{"formula": "TaCo2Ga", "sg": "Fm-3m", "case": "(110) surface, 4.2 Å film", "xc": "r2SCAN meta-GGA", "remark": "doubtful: it includes the strain energy of another functional's geometry", "E_surf [J m⁻²]": 2.46}
{"formula": "tetragonal TiZr2Ge2", "sg": "P4/mbm, no. 127", "case": "(1 0 0) slab, thickness t = 10.4 Å", "xc": "OFR2", "electronic DOS in a window of about ±0.2 eV centered on the Fermi energy [states/eV per atom]": 1.106}
{"formula": "orthorhombic AlRbS2", "sg": "Ama2, no. 40", "case": "(1 1 0) slab, thickness t = 5.2 Å", "xc": "SevenNet-0+D3(BJ) (machine-learned potential)", "E_surf [J m⁻²]": 0.57}
{"formula": "Co2NiCu", "sg": "R3m", "xc": "HSE06 hybrid DFT", "remark": "doubtful: it includes the strain energy of another functional's geometry", "E_form [eV per atom]": 0.05}
{"formula": "hexagonal HfScN2", "sg": "P63/mmc, no. 194", "case": "B_i[0] center, simulation box of 32 atoms", "xc": "TM", "electronic DOS in a window of about ±0.4 eV centered on the Fermi energy [states/eV per atom]": 0.234}
{"formula": "CaMgIn", "sg": "P-62m", "case": "(10-10) surface, 13.8 Å film", "xc": "vdW-DF2", "remark": "doubtful: it includes the strain energy of another functional's geometry", "E_surf [J m⁻²]": 0.80}
{"formula": "monoclinic In3Pd7", "sg": "C2/m, no. 12", "case": "Pd_In[0] center (next to 12 Pd), simulation box of 30 atoms", "xc": "r2SCAN meta-GGA", "mean outward displacement of first-shell atoms from the defect site [Å]": -0.011, "largest host-atom relaxation distance [Å]": 0.025}
{"formula": "tetragonal InFe2Ti3", "sg": "P4/mmm, no. 123", "xc": "BEEF-vdW", "cell volume per atom [Å³/atom]": 15.2}
{"formula": "cubic HgF2", "sg": "Fm-3m, no. 225", "case": "(1 1 0) slab, thickness t = 3.9 Å", "xc": "vdW-DF", "EA [eV]": 5.86}
{"formula": "cubic PdSe2", "sg": "Pa-3, no. 205", "case": "Nb_Pd center, 1 out of 8", "xc": "r2SCAN meta-GGA", "electronic DOS in a window of about ±0.4 eV centered on the Fermi energy [states/eV per atom]": 0.595}
{"formula": "monoclinic Zr5S2", "sg": "C2/c, no. 15", "case": "(0 0 1) slab, thickness t = 6.4 Å", "xc": "HSE06 hybrid DFT", "WF [eV]": 3.47}
{"formula": "trigonal VTaN", "sg": "P3m1, no. 156", "xc": "HSE06 hybrid DFT", "remark": "doubtful: it includes the strain energy of another functional's geometry", "E_form [eV per atom]": -0.91}
{"formula": "hexagonal GaMg2", "sg": "P63/mmc, no. 194", "case": "(0001) slab, thickness t = 14.4 Å", "xc": "HSE12", "remark": "doubtful: it includes the strain energy of another functional's geometry", "E_surf [J m⁻²]": 0.60}
{"formula": "trigonal Al2Zn2MgCa", "sg": "P-3m1, no. 164", "case": "Va_Zn[0] center, pure-element reservoirs, 36-atom supercell", "xc": "PET-OMAD-S (machine-learned potential)", "E_f [eV]": 1.11}
{"formula": "rhombohedral GaCuPdLa", "sg": "R3m, no. 160", "case": "(11-20) slab, thickness t = 8.7 Å", "xc": "r2SCAN meta-GGA", "WF [eV]": 3.76}
{"formula": "Ba2TaRuO6", "sg": "Cmmm", "xc": "DFT (PBEsol)", "remark": "doubtful: it relaxed to a cell whose proportions differ from the given one's by over 8%", "electronic DOS in a window of about ±0.4 eV centered on the Fermi energy [states/eV per atom]": 0.274, "highest spin moment of any atom [Bohr magnetons]": 0.000}
{"formula": "rhombohedral InTi2S", "sg": "R3m, no. 160", "xc": "PET-OMAD-S (machine-learned potential)", "cell volume per atom [Å³/atom]": 17.2}
{"formula": "monoclinic TlRbS5", "sg": "Cm, no. 8", "case": "Cl_S center (site 3 of 3), 1 out of 20", "xc": "optPBE-vdW", "total spin moment per cell [Bohr magnetons]": 1, "highest spin moment of any atom [Bohr magnetons]": 0.211}
{"formula": "hexagonal Ga2Ni4TiSc", "sg": "P-6m2, no. 187", "case": "Va_Sc[0] center, simulation box of 32 atoms", "xc": "HSE06 hybrid DFT", "electronic DOS in a window of about ±0.4 eV centered on the Fermi energy [states/eV per atom]": 0.471}
{"formula": "hexagonal BiCuCa", "sg": "P-62m, no. 189", "case": "(10-10) slab, thickness t = 6.2 Å", "xc": "r2SCAN meta-GGA", "WF [eV]": 2.76}
{"formula": "orthorhombic Ni5Fe", "sg": "Cmmm, no. 65", "case": "(0 1 0) slab, thickness t = 10.4 Å", "xc": "HSEsol", "remark": "doubtful: the run may have ended in a false, metastable or unconverged electronic or spin state", "electronic DOS in a window of about ±0.2 eV centered on the Fermi energy [states/eV per atom]": 0.331, "spin polarization around the Fermi energy [%]": -18.50, "highest spin moment of any atom [Bohr magnetons]": 3.398}
{"formula": "orthorhombic ordered In0.25Al0.75P0.25Sb0.75", "sg": "Pmm2, no. 25", "case": "Va_Sb[0] center (site 3 of 3), simulation box of 32 atoms", "xc": "PBEsol+D3", "remark": "doubtful", "total spin moment per cell [Bohr magnetons]": 0.406, "highest spin moment of any atom [Bohr magnetons]": 0.116}
{"formula": "tetragonal In3Pd4Hf", "sg": "I4/mmm, no. 139", "case": "Va_Pd[0] center, pure-element reservoirs, 32-atom supercell", "xc": "PET-OMAD-S (machine-learned potential)", "E_f [eV]": 1.38}
{"formula": "monoclinic ordered WS1.5Te0.5", "sg": "P2/m, no. 10", "case": "isolated sheet, 2-layer stack", "xc": "r2SCAN+D3(BJ)-ATM+SOC", "remark": "doubtful", "direction-averaged hole mass mh (harmonic mean) [mₑ]": 1.646}
{"formula": "orthorhombic Ni3MnTe2Se2", "sg": "Cmm2, no. 35", "xc": "r2SCAN meta-GGA", "remark": "doubtful: the cells may be in different spin or electronic states, so their differences needn't come from the stated change", "mixing energy relative to MnNi3Se4 and MnNi3Te4 in the P-43m structure [meV atom⁻¹]": 44.91}
{"formula": "Ba2GeBi5", "sg": "I4mm", "xc": "HSE12s", "electronic DOS in a window of about ±0.4 eV centered on the Fermi energy [states/eV per atom]": 0.439}
{"formula": "YRh2Zn4", "sg": "P42/mnm", "case": "(100) surface, 11.0 Å film", "xc": "HSE06 hybrid DFT", "electronic DOS in a window of about ±0.2 eV centered on the Fermi energy [states/eV per atom]": 0.257}
{"formula": "hexagonal TiSc2B6", "sg": "P6/mmm, no. 191", "xc": "DFT (PBEsol)", "electronic DOS in a window of about ±0.2 eV centered on the Fermi energy [states/eV per atom]": 0.268, "Hill-averaged shear modulus GH [GPa]": 227.3, "Young's modulus (Voigt–Reuss–Hill average) [GPa]": 507.0, "elastic tensor component C11 [GPa]": 569.4, "elastic tensor component C12 [GPa]": 50.51, "elastic tensor component C13 [GPa]": 85.69}
{"formula": "monoclinic Ga2InP3", "sg": "P2, no. 3", "xc": "r2SCAN meta-GGA", "a-axis length [Å]": 5.599, "unit cell dimension b [Å]": 5.617, "length of lattice vector c [Å]": 8.843}
{"formula": "orthorhombic NiPt5Ge3", "sg": "Amm2, no. 38", "case": "(0 1 0) slab, thickness t = 17.3 Å", "xc": "r2SCAN meta-GGA", "E_surf [J m⁻²]": 1.30}
{"formula": "trigonal ordered Cd0.75Hg0.25Te", "sg": "P3m1, no. 156", "xc": "Stillinger-Weber (force field)", "cell volume per atom [Å³/atom]": 33.9}
{"formula": "In6TeS3Se2", "sg": "P3m1", "case": "O substituting for S (site 2 of 3), 1 in 9", "xc": "HSE06+D3(BJ)", "theoretical largest spacing between adjacent energy levels near the Fermi level [eV]": 0.583, "theoretical gap between the highest occupied and lowest unoccupied levels [eV]": 0.583}